Calculated properties

Within r²SCAN+rVV10, tricarbonyl(cycloheptatriene)molybdenum adsorbed on amorphous MoO3 surface bearing 4.1 OH groups per square nanometer, a model of the native oxide on Mo metal (1.46 nm² cell) (remark: an electron probably moves on adsorption; one patch of a glass that a learned potential made) is found to have a supercell dipole moment change due to adsorption, positive when the positive end points to the vacuum of 0.36 e Å, a zero-point vibrational energy correction to E_ads of 0.03 eV and an entropy change upon adsorption within the harmonic approximation, T = 250 °C, p = 1 bar of -197 J/(mol K).